Computed values

Q: What does PET-MAD-S 1.6 (machine-learned potential) give for a (11-20) slab of francium scandium selenide FrScSe2 (space group P63/mmc) (d_slab = 6.0 Å)?
A: The surface energy is 0.4 J/m2.

Q: What does rev-vdW-DF2 give for a Bi dopant on a Se site (Bi_Se) (site 1 of 4) in WNbSe2Te2 (space group Cm) (doped with 12.5% bismuth) (remark: doubtful: the cells may differ in a second way, such as a distortion that only some of them made, so their differences needn't come from the stated change)?
A: The near-Fermi-level density of states (DOS, window half-width ≈ 0.4 eV) is 0.527 states/eV per atom.